{"formula": "cubic PtAgZn₂", "sg": "Fm3̄m", "xc": "N12", "compression modulus [GPa]": 141}
{"formula": "PbCdSnS3", "sg": "P3m1", "case": "+0.75% biaxial strain in the (0001) plane", "xc": "SevenNet-0 (machine-learned potential)", "remark": "without LO-TO splitting", "highest phonon wavenumber at q = 0 (without LO–TO splitting) [cm⁻¹]": 243}
{"formula": "rhombohedral MoBr₆", "sg": "R3̄", "case": "under 8 GPa", "xc": "DFT-LDA", "lowest zone-center optical phonon frequency (negative if imaginary) [cm⁻¹]": 79.47}
{"formula": "rhombohedral Ga₅Al₂P₃Sb₄", "sg": "R3m", "case": "(0001) plane strained biaxially by +3%", "xc": "HSE12s+SOC", "E_strain [meV/atom]": 19.53, "average in-plane stress (σxx + σyy)/2 (tensile > 0) [GPa]": 3.948}